Computed values

Compound & Space group & System & Theory & Remark & Result & experimental value \\
\hline
protoenstatite (MgSiO$_{3}$) & - & 600 K & DFT (r2SCAN) & - & median speed (heat carriers along the best direction) 3.4 km/s; median lifetime (heat carriers along the best direction) 0.87 ps & - \\
AgIn$_{2}$SbTe$_{2}$ & I-4m2 & - & r2SCAN+rVV10 & may be too low, without LO-TO splitting & highest phonon frequency 190 cm-1 & - \\
brucite Mg(OH)2 & P-3m1 & - & r2SCAN+rVV10 & - & formation energy -1.9 eV per atom & formation enthalpy = -924.66 kJ/mol (brucite, 298.15 K) \\
strontium platinum germanide (SrPtGe$_{3}$) & I4mm & - & r2SCAN with spin–orbit coupling & The undoped crystal's own electrons and holes change the coefficient by 10 μV/K or more up to 10²¹ per cm³ at 300 K, up to 10²¹ at 600 K and up to 10²¹ at 900 K, and the second set's often at heavier doping and lower temperature too. Those values, of which some even have their sign reversed, hang on the overlap, and on giving electrons and holes the same relaxation time. HSE06 gives these bands no gap & undoped Seebeck coefficient (300 K) -3 μV/K; undoped Seebeck coefficient (600 K) -7 μV/K; undoped Seebeck coefficient (900 K) -10 μV/K & - \\
silver sulfide (Ag$_{2}$S) & Cmcm & - & DFT (r2SCAN) & - & highest phonon frequency 310 cm-1; highest longitudinal phonon frequency at gamma 302 cm-1; mean phonon frequency 124 cm-1; Debye temperature of the mean phonon frequency 239 K; widest phonon gap 88 cm-1; zero point energy 23.2 meV/atom & Ag2S (α, monoclinic, P21/c): Debye temperature = 70 K \\
C$_{6}$H$_{4}$Ag$_{2}$N$_{4}$ & P2$_{1}$/c & holes & HSE06 with spin–orbit coupling & - & Seebeck coefficient at 600 K (doping 1e+18 per cm³) 739 μV/K; Seebeck coefficient at 600 K (doping 1e+19 per cm³) 540 μV/K; Seebeck coefficient at 600 K (doping 1e+20 per cm³) 345 μV/K; Seebeck coefficient at 600 K (doping 1e+21 per cm³) 170 μV/K & - \\
AlWO4 & Cmmm & - & PBEsol+U & - & highest polar longitudinal frequency 855 cm-1 & - \\
Fe$_{2}$C$_{2}$N$_{3}$H$_{3}$F$_{5}$ & C2/c & - & DFT (r2SCAN) & - & magnetic moment 0.0 μB per atom & - \\
zinc tin arsenide (ZnSnAs$_{2}$) & P-4m2 & - & HSE06 with spin–orbit coupling & - & undoped conductivity over relaxation time (a, 300 K) 0.00018 ×10¹⁸ per Ω m s; undoped conductivity over relaxation time (a, 600 K) 0.038 ×10¹⁸ per Ω m s; undoped conductivity over relaxation time (a, 900 K) 0.33 ×10¹⁸ per Ω m s; undoped conductivity over relaxation time (c, 300 K) 0.00010 ×10¹⁸ per Ω m s; undoped conductivity over relaxation time (c, 600 K) 0.025 ×10¹⁸ per Ω m s; undoped conductivity over relaxation time (c, 900 K) 0.23 ×10¹⁸ per Ω m s & - \\
chalcopyrite BeSiAs2 & I-42d & - & HSE06 with spin–orbit coupling & - & undoped carriers of each sign (900 K) 5e+15 per cm³ & - \\
Gd6WO12 & R-3 & - & DFT (r2SCAN) & - & sizes of spin moments (with spin-orbit coupling, Gd) 6.80 μB & - \\
Au$_{2}$SbS$_{2}$ & C2/m & holes & HSE06 with spin–orbit coupling & - & Seebeck coefficient at 300 K (doping 1e+18 per cm³) 515 μV/K; Seebeck coefficient at 300 K (doping 1e+19 per cm³) 324 μV/K; Seebeck coefficient at 300 K (doping 1e+20 per cm³) 175 μV/K; Seebeck coefficient at 300 K (doping 1e+21 per cm³) 86 μV/K & - \\